Relaxed structures from a DFT study of an adlayer of Cp on Mo/Si-terminated tetragonal MoSi2(110)

They can include metastable forms and reference structures, such as a clean host or a free molecule. Learned potentials proposed many of the starting structures, and made any amorphous part.

A slab (C45H45Mo36Si72), relaxed in rev-vdW-DF2 with the first 54 atoms held:
198
Lattice="13.6297 0 0 -6.8034 11.8102 0 0 0 25" pbc="T T F"
Si 3.422 0.648 6
Si 7.966 0.648 6
Si 12.509 0.648 6
Mo 1.138 1.968 6
Mo 5.681 1.968 6
Mo 10.224 1.968 6
Si -1.147 3.289 6
Si 3.396 3.289 6
Si 7.94 3.289 6
Si 1.154 4.585 6
Si 5.698 4.585 6
Si 10.241 4.585 6
Mo -1.13 5.905 6
Mo 3.413 5.905 6
Mo 7.956 5.905 6
Si -3.415 7.226 6
Si 1.129 7.226 6
Si 5.672 7.226 6
Si -1.113 8.521 6
Si 3.43 8.521 6
Si 7.973 8.521 6
Mo -3.398 9.842 6
Mo 1.145 9.842 6
Mo 5.689 9.842 6
Si -5.683 11.162 6
Si -1.139 11.162 6
Si 3.404 11.162 6
Mo 0 0 8.274
Mo 4.543 0 8.274
Mo 9.086 0 8.274
Si 2.259 1.321 8.274
Si 6.802 1.321 8.274
Si 11.345 1.321 8.274
Si 0.017 2.616 8.274
Si 4.56 2.616 8.274
Si 9.103 2.616 8.274
Mo -2.268 3.937 8.274
Mo 2.275 3.937 8.274
Mo 6.819 3.937 8.274
Si -0.009 5.257 8.274
Si 4.534 5.257 8.274
Si 9.077 5.257 8.274
Si -2.251 6.553 8.274
Si 2.292 6.553 8.274
Si 6.835 6.553 8.274
Mo -4.536 7.873 8.274
Mo 0.008 7.873 8.274
Mo 4.551 7.873 8.274
Si -2.277 9.194 8.274
Si 2.266 9.194 8.274
Si 6.809 9.194 8.274
Si -4.519 10.49 8.274
Si 0.024 10.49 8.274
Si 4.568 10.49 8.274
Si 3.416 0.659 10.527
Mo 1.146 1.973 10.523
Mo 5.678 1.968 10.527
Mo 10.205 1.966 10.459
Si -1.162 3.286 10.51
Si 10.249 4.564 10.495
Mo -1.142 5.904 10.489
Mo 3.391 5.929 10.508
Si 7.969 8.529 10.523
Mo -3.42 9.847 10.479
Mo 1.129 9.844 10.484
Si -1.14 11.154 10.534
Si 3.364 11.181 10.532
Si 7.947 0.657 10.583
Si 12.499 0.665 10.642
Si 3.399 3.327 10.565
Si 7.932 3.259 10.584
Si 1.152 4.606 10.589
Mo 7.951 5.911 10.564
Si 1.118 7.227 10.608
Si 5.633 7.218 10.572
Si -3.402 7.25 10.565
Si -1.132 8.53 10.579
Si 3.395 8.534 10.598
Mo 5.686 9.846 10.568
Si -5.681 11.185 10.566
Si 5.686 4.584 10.657
Si -0.069 2.716 12.607
Si 4.523 2.644 12.707
Mo 11.366 3.872 12.665
Si 9.195 5.118 12.684
Si -2.279 6.478 12.688
Mo -0.062 7.855 12.744
Si -4.48 10.429 12.71
Si 0.023 10.443 12.676
Si 4.44 10.583 12.672
Mo -2.26 11.792 12.674
Mo 2.278 11.789 12.742
Mo 0.069 0.031 12.815
Si 9.226 2.496 12.751
Mo 2.3 3.92 12.754
Mo 6.882 3.894 12.829
Si 2.38 6.506 12.844
Si 6.748 6.576 12.765
Mo -4.521 7.848 12.755
Mo 4.595 7.919 12.805
Si 6.929 9.213 12.8
Si 2.37 1.271 12.909
Si 6.786 1.204 13.076
Si 0.09 5.293 13.151
Si 2.19 9.097 13.2
Si -2.263 9.275 13.162
Si 11.426 1.299 13.508
Si 4.619 5.295 13.545
C 4.903 9.616 14.398
H 6.215 3.263 14.531
C 8.339 5.145 14.463
C 7.972 6.596 14.463
C 6.331 10.096 14.542
H 0.238 1.317 14.583
H 1.454 3.639 14.639
H -2.514 11.666 14.596
C 1.366 1.311 14.739
H 6.379 11.208 14.737
H 8.375 0.037 14.765
C 6.693 2.186 14.808
H 7.503 4.493 14.793
H -1.085 7.83 14.768
H 4.121 10.289 14.813
C -2.213 10.563 14.876
C 1.893 2.684 15.03
H -1.432 5.268 14.971
H 7.038 6.864 14.993
C 9.155 7.292 14.997
C -0.395 5.642 15.082
C 4.873 8.288 15.05
H 0.846 9.349 15.073
C 1.93 9.576 15.131
H 8.868 2.565 15.318
C 9.567 5.029 15.298
C -0.451 7.111 15.322
H -4.283 9.891 15.295
H 4.324 3.956 15.398
H 3.943 7.853 15.399
C 2.073 11.044 15.356
C 11.436 1.353 15.54
H 4.579 1.655 15.474
C 4.59 5.027 15.519
H -4.583 8.234 15.51
H 10.337 1.388 15.608
H 9.999 4.097 15.645
C 10.002 6.288 15.602
H -0.141 11.138 15.585
C 7.874 2.339 15.684
C 6.853 9.319 15.689
C -3.298 10.034 15.711
C 5.603 1.839 15.773
H -1.778 3.576 15.806
H 2.492 5.843 15.791
C -1.078 10.645 15.801
C 1.746 0.525 15.901
C 6.004 8.293 15.961
H -5.382 11.325 16.083
C 12.008 2.57 16.172
C 3.473 5.685 16.235
H -2.776 6.538 16.235
H 7.767 9.519 16.237
C 2.519 2.633 16.266
C 0.184 5.105 16.325
C 11.937 0.263 16.43
H 6.664 4.566 16.418
C 2.384 8.982 16.4
H 4.875 11.025 16.366
H 0.41 4.063 16.492
C 5.693 5.041 16.525
C -0.023 7.359 16.604
H 2.404 7.919 16.604
C 2.449 11.247 16.662
C 2.427 1.314 16.792
H 2.955 3.478 16.793
H 6.125 7.572 16.765
C 6.1 1.84 17.038
C 7.509 2.152 16.986
C -2.846 9.785 16.978
C -1.468 10.197 17.037
H -0.017 8.327 17.09
H 9.349 0.39 17.17
C 0.364 6.123 17.219
C -0.915 2.23 17.289
C 2.652 9.974 17.299
C 12.67 0.796 17.445
C 3.856 5.991 17.507
C 5.23 5.571 17.691
H 2.82 0.989 17.755
H 8.174 2.212 17.849
H -3.415 9.34 17.795
H 5.536 1.606 17.941
H -0.84 10.178 17.929
H -0.416 2.914 17.973
H 0.746 6.019 18.235
H 13.134 0.235 18.256
H 3.242 6.473 18.27
H 2.954 9.84 18.338
H 5.796 5.655 18.62

A slab (C45H45Mo36Si72), relaxed in rev-vdW-DF2 with the first 54 atoms held:
198
Lattice="13.6297 0 0 -6.8034 11.8102 0 0 0 25" pbc="T T F"
Si 3.422 0.648 6
Si 7.966 0.648 6
Si 12.509 0.648 6
Mo 1.138 1.968 6
Mo 5.681 1.968 6
Mo 10.224 1.968 6
Si -1.147 3.289 6
Si 3.396 3.289 6
Si 7.94 3.289 6
Si 1.154 4.585 6
Si 5.698 4.585 6
Si 10.241 4.585 6
Mo -1.13 5.905 6
Mo 3.413 5.905 6
Mo 7.956 5.905 6
Si -3.415 7.226 6
Si 1.129 7.226 6
Si 5.672 7.226 6
Si -1.113 8.521 6
Si 3.43 8.521 6
Si 7.973 8.521 6
Mo -3.398 9.842 6
Mo 1.145 9.842 6
Mo 5.689 9.842 6
Si -5.683 11.162 6
Si -1.139 11.162 6
Si 3.404 11.162 6
Mo 0 0 8.274
Mo 4.543 0 8.274
Mo 9.086 0 8.274
Si 2.259 1.321 8.274
Si 6.802 1.321 8.274
Si 11.345 1.321 8.274
Si 0.017 2.616 8.274
Si 4.56 2.616 8.274
Si 9.103 2.616 8.274
Mo -2.268 3.937 8.274
Mo 2.275 3.937 8.274
Mo 6.819 3.937 8.274
Si -0.009 5.257 8.274
Si 4.534 5.257 8.274
Si 9.077 5.257 8.274
Si -2.251 6.553 8.274
Si 2.292 6.553 8.274
Si 6.835 6.553 8.274
Mo -4.536 7.873 8.274
Mo 0.008 7.873 8.274
Mo 4.551 7.873 8.274
Si -2.277 9.194 8.274
Si 2.266 9.194 8.274
Si 6.809 9.194 8.274
Si -4.519 10.49 8.274
Si 0.024 10.49 8.274
Si 4.568 10.49 8.274
Si 3.421 0.631 10.507
Si 7.97 0.644 10.538
Mo 5.683 1.964 10.486
Mo 10.207 1.979 10.483
Si -1.185 3.307 10.539
Si 5.714 4.583 10.549
Mo -1.132 5.904 10.495
Mo 7.939 5.901 10.512
Si 1.095 7.25 10.53
Mo -3.421 9.849 10.49
Mo 1.129 9.848 10.48
Mo 5.652 9.87 10.49
Si -1.14 11.132 10.531
Si 12.473 0.662 10.588
Mo 1.137 1.962 10.566
Si 3.414 3.285 10.56
Si 7.966 3.3 10.553
Si 1.163 4.584 10.626
Si 10.226 4.609 10.587
Mo 3.436 5.912 10.574
Si -3.421 7.235 10.564
Si 5.683 7.268 10.593
Si -1.145 8.524 10.593
Si 7.942 8.535 10.602
Si 3.409 8.555 10.584
Si -5.713 11.136 10.593
Si 3.403 11.171 10.609
Si 6.811 1.285 12.74
Si 4.637 2.539 12.741
Si 9.141 2.603 12.727
Si -0.115 2.661 12.695
Mo -2.268 3.947 12.743
Mo 6.855 3.859 12.748
Si -2.234 6.528 12.713
Si 2.214 6.65 12.669
Mo 9.087 7.837 12.729
Mo 0.009 7.853 12.734
Si -0.019 10.392 12.698
Mo -2.207 11.781 12.694
Mo 0.038 0.031 12.81
Mo 9.058 0.003 12.754
Si 2.412 1.268 12.759
Mo 2.368 3.881 12.774
Si 6.818 6.552 12.751
Mo 4.559 7.877 12.804
Si -4.528 10.387 12.751
Si 4.693 10.434 12.819
Si 4.654 5.152 12.866
Si 11.271 1.29 13.242
Si 0.115 5.207 13.21
Si 9.093 5.27 13.152
Si 2.252 9.28 13.19
Si -2.286 9.135 13.277
Si 6.937 9.279 13.625
C 0.414 1.701 14.445
C 3.232 6.767 14.407
C 1.844 2.159 14.527
C 3.632 5.33 14.647
H 8.838 7.508 14.614
H 4.162 0.111 14.652
H 8.112 0.089 14.659
H 6.684 4.26 14.726
H 1.922 3.247 14.755
H 10.617 4.063 14.842
H 2.739 4.699 14.844
H -0.327 2.358 14.937
C 9.131 6.382 14.867
H 2.258 7.065 14.86
C 0.426 0.328 15
C 4.336 7.567 15.003
H -0.586 7.719 15.041
C -1.958 11.078 14.97
C 6.732 3.183 15.073
H 0.905 9.421 15.15
H 10 1.58 15.152
C 11.071 1.828 15.202
H -0.959 5.113 15.207
C 0.069 5.518 15.173
C 1.964 9.744 15.16
C 1.989 11.233 15.239
H 4.528 2.817 15.256
H -2.315 6.82 15.306
H 4.131 8.585 15.309
H -3.587 9.635 15.297
C -2.499 9.74 15.27
C 11.217 3.297 15.379
H 6.348 11.713 15.423
C 2.48 1.272 15.525
H 6.632 7.994 15.5
H 7.055 5.838 15.609
C 0.007 6.945 15.559
C 6.963 9.044 15.61
C 5.512 2.717 15.706
C -3.269 6.474 15.682
C 1.656 0.217 15.763
C 4.537 5.406 15.829
H 6.487 0.41 15.89
H 8.809 3.267 15.949
C 8.101 5.977 15.852
C -0.921 11.326 15.86
H 3.462 1.413 15.961
C 7.776 2.947 16.049
C 4.928 6.689 16.003
H 4.968 10.071 16.014
C 0.827 4.884 16.269
C 11.657 1.262 16.425
H 1 3.815 16.381
H -4.605 8.395 16.401
C 5.937 9.77 16.402
H -4.938 11.212 16.449
H 4.831 4.572 16.453
C -1.777 9.296 16.456
C 2.533 9.324 16.458
C 2.392 11.6 16.504
C -1.841 3.529 16.612
C 8.102 8.939 16.571
H 11.695 0.208 16.666
H 5.537 7.042 16.836
C 0.581 7.097 16.796
H 2.695 8.3 16.772
C -0.832 10.24 16.784
H 9.178 0.793 16.914
C 5.791 2.267 16.979
C 10.07 6.158 16.98
H -1.992 8.384 17.004
H -1.662 4.494 17.073
C 8.67 5.828 17.08
C 12.074 2.274 17.245
C 7.208 2.408 17.189
C 1.109 5.826 17.222
C 2.744 10.426 17.243
H 0.605 8.009 17.383
H -0.13 10.197 17.616
H 5.084 1.844 17.692
C 6.396 10.002 17.663
H -2.857 6.161 17.814
C 7.736 9.462 17.774
H 8.159 5.494 17.982
H 7.733 2.145 18.107
H -1.104 2.16 18.231
H 1.607 5.643 18.174
H 3.112 10.417 18.27
H 5.856 10.517 18.459
H -5.284 9.462 18.678
